Computed values

* hexagonal Mg6AuBi2 (space group #189): SCAN DOS within ~0.4 eV of E_F 0.253 states/eV per atom
* monoclinic ordered Mg0.25Cd0.75S0.375Se0.625 (space group #8), neutral selenium-on-sulfur antisite (SeS) (site 3 of 3), 32-atom supercell, referenced to the pure elements: DFT-PBEsol formation energy 0.17 eV
* monoclinic FePt3Ga (space group #15), (001) surface plane, 6.6 Å thick layer: DFT-HSE06 magnetic moment per atom 0.80 μB per atom
* Sb2SeTe2, free-standing 2D crystal: DFT-r2SCAN lattice parameter a 4.209 angstrom, b lattice parameter 7.278 angstrom, thickness d from the bottommost to the topmost atom 7.534 angstrom